Computed values

| Crystal | Symmetry | Functional | Result |
|---|---|---|---|
| monoclinic RhY₂Ge₂ | C2/m, monoclinic | DFT-r2SCAN | C44 58.0 GPa; C55 59.3 GPa; C66 59.8 GPa; C15 -1.9 GPa; C25 9.8 GPa; C35 10.0 GPa |
| hexagonal Zn₃Ni₂Sc₃ | P-62m, hexagonal | DFT-r2SCAN | abs. cross section per particle volume (small sphere in water, 400–700 nm) 19 μm²/μm³; abs. cross section per particle volume (small sphere in water, 700–1350 nm) 4.9 μm²/μm³ |
| hexagonal In₁₃Pt₉Ba₄ | P-6m2, hexagonal | DFT-r2SCAN | Ba 5p electron count per atom (filled states) 5.9; occupied Ba 5p band center relative to the Fermi level -13.48 eV; Pt 5d electron count per atom (filled states) 9.1; occupied Pt 5d band center relative to the Fermi level -3.12 eV; In 5s electron count per atom (filled states) 1.2; occupied In 5s band center relative to the Fermi level -5.66 eV |
| MgAg2Ga | P63/mmc | DFT-r2SCAN | mean Mg Bader volume 6.8 Å3; mean Ag Bader volume 23.8 Å3; mean Ga Bader volume 18.8 Å3 |
| hexagonal Ga₂Pd₃Sc | P6₃/mmc, hexagonal | DFT-r2SCAN | distance between the nearest palladium and gallium atoms 2.53 angstrom; distance between the nearest scandium and palladium atoms 2.87 angstrom |
| trigonal Cr₃SCl₇ | P3m1, trigonal | r2SCAN+U+rVV10 | Cr 3d electron count per atom (filled states) 4.5; band center ε_3d − E_VBM of occupied Cr states -2.24 eV; S 3p electron count per atom (filled states) 4.5; band center ε_3p − E_VBM of occupied S states -1.79 eV; Cl 3p electron count per atom (filled states) 5.4; band center ε_3p − E_VBM of occupied Cl states -2.61 eV |
| monoclinic SnBa₆N₂ | C2/c, monoclinic | r2SCAN+rVV10 | Bader partial charge averaged over Ba sites 0.96 e; Bader partial charge averaged over Sn sites -2.17 e; Bader partial charge averaged over N sites -1.79 e |
| cubic V₂Nb | Fd-3m, cubic | DFT-r2SCAN | theoretical electronic band gap 0.0 eV |